{"formula": "magnesium fluorosilicate", "sg": "R-3", "xc": "DFT-r2SCAN", "density ρ [g/cm3]": 3.08, "ΔE vs. competing phases [meV atom⁻¹]": -60, "cohesion energy [eV per atom]": 5.07}
{"formula": "iron digermanide", "sg": "I4/mcm", "xc": "DFT-r2SCAN", "remark": "not an altermagnet", "maximum spin polarization of the current over all directions [%]": 0.00, "maximal altermagnetic spin-splitting energy [eV]": 0.00, "average altermagnetic spin splitting [eV]": 0.000}
{"formula": "4H-BaRuO3", "sg": "P63/mmc", "case": "no spin", "xc": "DFT-r2SCAN", "shear modulus [GPa]": 57.3, "Young's modulus [GPa]": 151}
{"formula": "Y2CuSe", "sg": "Cmcm", "xc": "DFT-HSE06", "computed E_gap [eV]": 0.0}